DFT results

[HSE06-D3(BJ)//r2SCAN+rVV10] otherwise clean (10-10)-oriented InN surface, reaction NH3(g) + H* → NH2* + H2(g) (exchange with a surface group; the molecule's H atom bonds to the surface group's H atom, and the rest of the molecule stays on the surface) at a surface In atom, surface cell area 1.61 nm² (remark: not checked against measurements): reactant adsorption energy (negative if bound) = -1.53 eV, energy change on going from the separated reactants to the separated products = -0.14 eV, pre-desorption reaction energy, from separated reactants to adsorbed products = -0.31 eV, energy cost of desorbing the gaseous product from the surface = 0.17 eV
[LAK on r2SCAN geometries] amorphous gallium-zinc oxide (1:1 Ga:Zn), Ga atom (bonded to 4 O; 3.95 Å from the defect) at an O vacancy holding one H (charge +1; as H on metal; the missing O was bonded to 1 Ga and 2 Zn; nearest metals Ga at 1.7 Å, Zn at 2.0 Å, Zn at 2.2 Å, Zn at 2.9 Å and Zn at 3.8 Å) (remark: such values missed their lab check; a learned potential made the glass): NQCC C_Q for Ga-71 = 13.9 MHz
[DFT-PBEsol] α-Al2O3(1-102) (hydroxylated, terminal OH: 4.1 nm⁻², bridging OH: 4.1 nm⁻²), band of the symmetric C-H stretch of CH3 bonded to Si (3 modes per cell) at the reacting site after the step O-H* + SiMe3(NMe2) → O-SiMe3* + HNMe2, 1.2 nm² supercell (remark: the product may have lower forms): average length of the bonds undergoing the stretching vibration = 1.106 Å
[RPBE//rev-vdW-DF2] the reaction CH3CH(CH3)NC(CH3)N* → CH3C(CH3)NC(CH3)N* + H* on Al/Ni-terminated NiAl(110) precovered with 12.8 Al per nm², 0.94 nm² cell (remark: the surface itself rearranges): activation energy from the adsorbed reactant = 1.67 eV, reverse reaction barrier with respect to separately adsorbed products = 0.27 eV, change in apparent activation energy relative to the clean surface, both measured from the gas phase = -0.81 eV
[r2SCAN ΔSCF on r2SCAN+rVV10 geometries] monoclinic HfO2(-111) hydroxylated to 2.3 bridged and 2.3 terminal OH groups/nm², Al atom (bonded to C and 2 Cl, and to 2 O of the surface) of intact adsorbed AlMeCl2, surface concentration Γ = 0.76 nm⁻² (remark: its lab check passed, but had no case like this; its calibration, in a metal, may not carry over; a bond of the surface opens): binding energy Eb of the aluminum 2p3/2 level with respect to the vacuum level of the surface without adsorbates (calibrated to one measured line) = 79.02 eV
[r2SCAN-D4/SMD//B3LYP-D4] aqueous reaction HOCl + H15FOSi10 (SMILES O[Si]1(F)[SiH]2[SiH2][SiH]3[SiH2][SiH]([SiH2]2)[SiH2][SiH]1[SiH2]3) → HCl + H15FO2Si10 (SMILES O[Si]1(F)O[SiH]2[SiH2][SiH]3[SiH2][SiH]([SiH2]2)[SiH2][SiH]1[SiH2]3), un-ionized molecules at 1 M in pure water, without explicit solvation (remark: checked against only a few measurements): change in Gibbs energy on reaction at 25 °C = -426.5 kJ/mol
[r2SCAN + T-matrix and Boltzmann transport] silicon, ruthenium interstitial (Ru_{i}), neutral defect with 2 unpaired electrons (remark: this method missed its lab check; leaves out scattering by the defect's spin or reorientation): 300 K lattice thermal conductivity at a defect density of 1E17 cm-3 = 164 W/mK, phonon thermal conductivity at 300 K and a defect density of 1 × 10¹⁸ cm⁻³ = 158 W/mK, κ_lat(300 K) at a defect concentration of 1×10¹⁹ cm⁻³ = 128 W/mK, phonon thermal conductivity at 300 K and a defect density of 1 × 10²⁰ cm⁻³ = 68.3 W/mK
[optB86b-vdW on r2SCAN geometries] zirconium (space group P6_3/mmc), scandium diffusion by exchange with a vacancy, substitutional on the Zr site, paired with V_Zr (remark: not checked against measurements): in-plane migration barrier, (001) plane = 0.62 eV, upper bound on the migration barrier for three-dimensional diffusion = 0.64 eV, highest transition-state energy among the impurity hops, referenced to the ground-state impurity–vacancy complex = 0.62 eV, binding energy of the solute–vacancy pair (positive values mean binding) = -0.01 eV
[HSE06 ΔSCF on r2SCAN+rVV10 geometries] ZnO(10-10) (wurtzite, clean surface), surface Zn atom (bonded to 3 O, and to O of the adsorbate; level with the adsorbate-free surface's top heavy atom; one of 2 alike) beside reacted hexafluoroacetylacetone (enol) (split into C5HF6O2 (on Zn) and H (on O)), surface concentration Γ = 0.75 nm⁻² (remark: its lab check passed, but had no case like this; other products may be lower): binding energy offset of the zinc 2p3/2 photoemission peak from the substrate's own peak = 0.24 eV
[DFT-r2SCAN] Zn2SnO4 (P4122) with F on 6.25% of the O sites (3.1×10²¹ cm⁻³), periodic array of neutral dopants, site beside 3 Zn and 1 Sn, at the undoped r2SCAN lattice, site symmetry 1, no spin-orbit coupling (remark: the same calculation in HSE06 missed its lab check; another form is close in energy, and other methods may prefer it): optical m* for n-type carriers = 0.616 m₀, ωp (unscreened) = 2.63 eV
[PBEsol on HSE06 geometries] gallium(III) nitride, substitutional ruthenium on the gallium site (RuGa), charge +2, spin 1/2, about Cs symmetry, nucleus: Ga with 4 N at 1.92 to 2.02 Å, 3.24 Å from the atom with the most spin, mean of 2 alike: ⁶⁹Ga nuclear quadrupole coupling eQV_zz/h = 26.3 MHz, atomic spin population (Voronoi partitioning) = 0.004 electrons
[r2SCAN molecular dynamics] aluminum arsenide (space group F-43m), As primary knock-on atom (PKA), 4 Al nearest neighbours, 144-atom supercell at 0 K, initial velocity ~3° from [110] and 33° from the vector to one of those neighbours, aimed to pass 0.2 Å from the As atom 4.0 Å ahead: maximum PKA displacement at a recoil energy of 6.91 eV = 1.64 Å, maximum PKA displacement at a recoil energy of 8.29 eV = 1.89 Å, maximum PKA displacement at a recoil energy of 9.95 eV = 2.19 Å, maximum PKA displacement at a recoil energy of 11.9 eV = 2.55 Å, maximum PKA displacement at a recoil energy of 14.3 eV = 2.92 Å, maximum PKA displacement at a recoil energy of 17.2 eV = 3.26 Å